V-Rh-Pt compound V5RhPt4 [P4/mmm], (110) surface, film thickness 3.8 Å by DFT (PBEsol) => E_surf 2.80 J m-2
zirconium cobalt silicide Zr6CoSi2 [P31m], platinum atom occupying a cobalt lattice site (Pt_Co), on 1 of 6 sublattice sites by SG4 => near-Fermi-level density of states (DOS, window half-width ≈ 0.4 eV) 1.048 states/eV per atom
neptunium dioxide (NpO2) [Fm-3m] by TASK => highest spin moment of any atom 3.196 μ_B
C2 Mg1 S1 Sc4 [P-6m2], neutral scandium monovacancy (V_Sc) (6-fold site), vs. pure elements, 32 atoms/cell by r²SCAN+rVV10 => defect formation enthalpy ΔHf 5.42 eV
double perovskite Sr2CeIrO6(010) surface, film thickness 11.7 Å by DFT (PBEsol) => magnetic moment 0.09 μ_B/atom
Ti3Rh2NiGaAl2 [Amm2], neutral Ni-on-Ti antisite (site 2 of 2), 27-atom cell, from the pure elements by HSE06 hybrid DFT (remark: doubtful: it includes the strain energy of another functional's geometry) => defect formation enthalpy ΔHf 2.10 eV
strontium rhodium arsenide SrRh2As2 [P2_1/c], (001) surface, film thickness 12.6 Å by HSE06 hybrid DFT => near-Fermi-level density of states (DOS, window half-width ≈ 0.4 eV) 0.254 states/eV per atom
Cd2 Hg3 Se3 Te2 [Cm], chlorine atom occupying a selenium lattice site (Cl_Se) (site 3 of 3), on 1 of 9 sublattice sites by PBEsol+D3(BJ) (remark: doubtful: it includes the strain energy of another functional's geometry) => ΔE_sub -0.06 eV